Computed values

| crystal | theory | remark | activation enthalpy at 298 K relative to the separated reactants on the triplet surface [kJ mol⁻¹] |
|---|---|---|---|
| gas-phase abstraction from MoOCl3 by SiCl3 to form MoOCl2 and SiCl4 | CCSD(T)//ωB97X-D3(BJ) | the same calculation in ωB97M-V missed its lab check on activation energies; its basis overbinds saddles with such heavy atoms, so the barrier is probably too low | -44.8 |